Q: What does PET-OMat-S+D3(BJ) (machine-learned potential) give for InBiSb6Te12 (Pm) (remark: doubtful)?
A: The ΔE_mix vs. R3m BiSb3Te6 and R3m InSb3Te6 is 2.597 meV atom⁻¹.